When the reaction F* + H* → HF(g) (recombinative desorption) at two top atoms that face each other across a trough (Ge-F and Ge-H) on Ge(110) surface with all other surface sites capped by H (1.36 nm² supercell) is calculated with rev-vdW-DF2//r2SCAN+rVV10 (remark: not checked against measurements), the E_rxn to fully separated products is 1.85 eV, the ΔE_r to the adsorbed product state, prior to desorption is 1.64 eV and the product desorption energy is 0.22 eV.